Computed values

HSE06 hybrid DFT gives a neutral vacant Cu site (site 1 of 2) in tetragonal Cu₃Sn [I4/mmm] (periodic cell with 32 atoms) a near-Fermi-level density of states (DOS, window half-width ≈ 0.4 eV) of 0.198 states/eV per atom. mBEEF predicts that monoclinic IrPtPd₂Ge₄ [Pm] has a near-Fermi-level density of states (DOS, window half-width ≈ 0.4 eV) of 0.287 states/eV per atom. GAM gives an Ag atom occupying a Mg lattice site in cubic Ca₄MgAu [F-43m] (on 1 of 4 sublattice sites) a near-Fermi-level density of states (DOS, window half-width ≈ 0.4 eV) of 0.863 states/eV per atom. mBEEF predicts that a neutral native Ta interstitial in trigonal Ta₂Mo₂Se₅Te₃ [P3m1] (periodic cell with 36 atoms) (remark: doubtful: the cells may differ in a second way, such as a distortion that only some of them made, so their differences needn't come from the stated change) has a near-Fermi-level density of states (DOS, window half-width ≈ 0.4 eV) of 0.365 states/eV per atom, a total spin moment m_s of the cell of 0.002 μ_B and a largest local magnetic moment (spin contribution) of 0.001 μ_B. GGA-PBEsol gives Sn substituting for Sb in Mn2Ni9Sb [P4/mmm] (1 in 4) a near-Fermi-level density of states (DOS, window half-width ≈ 0.4 eV) of 1.007 states/eV per atom, a spin polarization around the Fermi energy of 10.10 %, a total spin moment m_s of the cell of 37.93 μ_B and a largest local magnetic moment (spin contribution) of 3.137 μ_B. r2SCAN-L gives tetragonal Ba₂AuCu₃As₄ [P-4m2] a near-Fermi-level density of states (DOS, window half-width ≈ 0.4 eV) of 0.389 states/eV per atom. GGA-PBEsol gives Zn substituting for Mn in MnAl [Pm-3m] (1 in 16) a near-Fermi-level density of states (DOS, window half-width ≈ 0.4 eV) of 0.950 states/eV per atom, a spin polarization around the Fermi energy of -70.06 %, a total spin moment m_s of the cell of 26.67 μ_B and a largest local magnetic moment (spin contribution) of 2.314 μ_B. r2SCAN+SOC gives a neutral Nb-on-Ge antisite in hexagonal Ti₃Nb₂Ge₃ [P6₃/mcm] (periodic cell with 32 atoms) a near-Fermi-level density of states (DOS, window half-width ≈ 0.4 eV) of 0.701 states/eV per atom. rev-vdW-DF2 gives monoclinic Ge₂SbPTe₆ [Pm] a near-Fermi-level density of states (DOS, window half-width ≈ 0.4 eV) of 0.493 states/eV per atom and an enthalpy of mixing ΔH_mix from the P21/m end members GeSbTe₃ and GePTe₃ of 11.67 meV atom⁻¹. GGA-PBEsol gives Ca2CuZn4Ge3 [C222] a near-Fermi-level density of states (DOS, window half-width ≈ 0.4 eV) of 0.257 states/eV per atom. r2SCAN meta-GGA predicts that a Pt atom occupying a Cu lattice site (site 2 of 5) in tetragonal Cu₅Al₁₁ [P4mm] (with 10% platinum) has a near-Fermi-level density of states (DOS, window half-width ≈ 0.4 eV) of 0.331 states/eV per atom. WC predicts that a Zr atom occupying a Ti lattice site in cubic Ti₃Zn₃N [Fd-3m] (on 1 of 12 sublattice sites) has a near-Fermi-level density of states (DOS, window half-width ≈ 0.4 eV) of 0.724 states/eV per atom. GGA-PBEsol predicts that a substitutional Li atom in hcp Al [P6₃/mmc] (with 4.17% lithium) has a near-Fermi-level density of states (DOS, window half-width ≈ 0.4 eV) of 0.427 states/eV per atom. r2SCAN+rVV10 gives a Pb atom occupying a Sb lattice site in hexagonal Sc₄CuC₂Sb [P-6m2] (on 1 of 4 sublattice sites) (remark: doubtful: the cells may differ in a second way, such as a distortion that only some of them made, so their differences needn't come from the stated change) a near-Fermi-level density of states (DOS, window half-width ≈ 0.4 eV) of 0.465 states/eV per atom. HSE06 hybrid DFT predicts that a neutral vacant Nb site (site 6 of 7) in orthorhombic Nb₁₃W₃ [Amm2] (periodic cell with 32 atoms) has a near-Fermi-level density of states (DOS, window half-width ≈ 0.4 eV) of 0.917 states/eV per atom. GAM predicts that Cd substituting for Au in MgScPtAu [F-43m] (1 in 16) has a near-Fermi-level density of states (DOS, window half-width ≈ 0.4 eV) of 0.529 states/eV per atom.